First-principles data

At the rev-vdW-DF2 level, AlF2I* on Al/Ir-terminated IrAl(110) (remark: a pose with a barely broken bond is lower; some starts fell apart, so it may be short-lived) shows a smallest bond length between Al of the adsorbate and Ir of the surface of 2.42 Å, a nearest-neighbor distance from adsorbate Al to surface Al of 2.84 Å, a smallest bond length between F of the adsorbate and Al of the surface of 1.91 Å, a smallest bond length between I of the adsorbate and Ir of the surface of 2.80 Å, a length of the longest Al-F bond within the adsorbed species of 1.81 Å and a d(Al–I) in the adsorbate of 2.77 Å.